First-principles data

Q: What does derived from HSE06, and from the study of self-trapping (r2SCAN, with the carrier's self-interaction removed), with any spin-orbit correction give for Ba<sub>3</sub>Y<sub>2</sub>F<sub>12</sub> [P4/mbm]?
A: The calculated separation of the self-trapped hole level from the CBM (any SOC correction included in the gap) is 4.70 eV.